gas-phase reaction Hf(MeCp)(NMe2)3 → Hf(MeCp)H(NMe2)2 + MeN=CH2 by r²SCAN-D4//PBE0-D3(BJ) (remark: not checked against measurements) => enthalpy change of the reaction at 298 K 183.8 kJ/mol
a-InGaZnO (In:Ga:Zn = 3:2:1), O atom (bonded to 3 In; 3.07 Å from the defect) at an O vacancy holding two H (charge 0; as two H on metals; the missing O was bonded to 2 In, 1 Ga and 1 Zn; nearest metals Zn at 1.9 Å, Ga at 2.1 Å, In at 2.5 Å, In at 3.1 Å and In at 3.6 Å) by DFT (r2SCAN) (remark: not checked against measurements; a learned potential made the glass; with the core hole its sign may differ) => O 1s BE shift (initial state only) vs. mean O BE of the defect-free film -0.59 eV, initial-state ΔBE(O 1s) vs. the same atom without the defect -0.30 eV